Calculated properties

| crystal | space group | case | method | density of states within about 0.2 eV of the Fermi level [states/eV per atom] |
|---|---|---|---|---|
| InSbSe2 | C2/c | - | WC | 0.219 |
| Ti₂Ru₂Co₂ZnAl | P4̄m2, No. 115 | - | MS0 | 0.634 |
| WMoRuIr₅ | Pmm2, No. 25 | - | DFT (PBEsol) | 0.657 |
| Zr₂InN | P6₃/mmc, No. 194 | [0001] axis strained uniaxially by -0.5% | DFT (LDA) | 0.414 |